{"formula": "cubic BaInO3", "sg": "Pm-3m, no. 221", "case": "cadmium replacing indium (Cd_In), 1 out of 7", "xc": "r²SCAN", "density of states within about 0.4 eV of the Fermi level [states/eV per atom]": 0.820}
{"formula": "rock-salt PbSe", "sg": "Fm-3m", "case": "Ni substituting for Pb, 1 in 16", "xc": "r²SCAN", "net spin moment of the cell [μB]": 2, "largest spin moment on one atom [μB]": 1.403}
{"formula": "monoclinic ordered Ga0.2Al0.8P0.4Sb0.6", "sg": "Cm, no. 8", "case": "(010) face, d_slab = 4.2 Å", "xc": "HSE", "electron affinity [eV]": 3.49}
{"formula": "NbCu2", "sg": "I4/mmm", "case": "(100) surface, 5.4 Å film", "xc": "r²SCAN", "work function [eV]": 4.31}
{"formula": "tetragonal NbTi", "sg": "I4/mmm, no. 139", "case": "(110) face, d_slab = 8.2 Å", "xc": "PET-OMAD-S (machine-learned potential)", "surface energy [J/m2]": 1.98}
{"formula": "chalcopyrite copper indium disulfide", "sg": "I-42d, no. 122", "case": "selenium replacing indium (Se_In), 1 out of 8", "xc": "HSE", "remark": "doubtful: a hybrid seldom loses a moment, so this one has probably kept a false state from its start", "calculated widest gap near the Fermi level [eV]": 1.088, "calculated gap between filled and empty levels [eV]": 0.000, "net spin moment of the cell [μB]": 0.001, "largest spin moment on one atom [μB]": 0.001, "lab value": "undoped CuInS2 (chalcopyrite, I-42d): band gap = 1.53 eV"}
{"formula": "orthorhombic Cd3S2Se", "sg": "Immm, no. 71", "case": "neutral vacant sulfur site (Va_S), 30-site supercell, all Δμ = 0 relative to the elemental phases", "xc": "r2SCAN+D3(BJ)", "remark": "doubtful: it includes the strain energy of another functional's geometry", "formation energy [eV]": 3.00}
{"formula": "WC-type SeZr", "xc": "r²SCAN", "bulk modulus [GPa]": 126}
{"formula": "orthorhombic AsPRu2Y", "sg": "Fmm2, no. 42", "xc": "LDA", "density of states within about 0.4 eV of the Fermi level [states/eV per atom]": 0.397}
{"formula": "low-temperature triclinic iridium ditelluride", "case": "(100) face, d_slab = 9.1 Å", "xc": "optB88-vdW", "remark": "doubtful: it includes the strain energy of another functional's geometry", "surface energy [J/m2]": 0.95}
{"formula": "monoclinic Al4Ga2N3P3", "sg": "Cm, no. 8", "case": "neutral vacant aluminum site (Va_Al) (site 4 of 4), 48-atom supercell", "xc": "HSE", "remark": "doubtful", "net spin moment of the cell [μB]": 0.000, "largest spin moment on one atom [μB]": 0.000}
{"formula": "Ti3Nb2VN6", "sg": "Pmm2", "case": "Sb substituting for Nb (site 1 of 2), 1 in 8", "xc": "r2SCAN+D3(BJ)-ATM", "density of states within about 0.4 eV of the Fermi level [states/eV per atom]": 0.442}
{"formula": "tetragonal dicobalt boride", "sg": "I4/mcm, no. 140", "xc": "PBEsol+DMFT", "largest lasting moment of a d shell in the paramagnet [μB]": 0.432, "largest instantaneous moment of a d shell [μB]": 1.483}
{"formula": "CeAgSi2", "sg": "Cmcm", "case": "(001) surface, 8.3 Å film", "xc": "PET-OMat-S (machine-learned potential)", "surface energy [J/m2]": 1.08}
{"formula": "tetragonal CaLa5Mg4", "sg": "P4/mmm, no. 123", "xc": "PET-OMat-S (machine-learned potential)", "elastic constant C44 [GPa]": 28.35, "Poisson's ratio (Hill average)": 0.262, "longitudinal speed of sound in a polycrystal [km/s]": 3.392, "transverse speed of sound in a polycrystal [km/s]": 1.928, "elastic Debye temperature [K]": 198.9}
{"formula": "trigonal Mg2O8P2Sr", "sg": "P-3, no. 147", "case": "(10-11) face, d_slab = 7.8 Å", "xc": "rMS-RPBEl", "ionization potential [eV]": 6.21}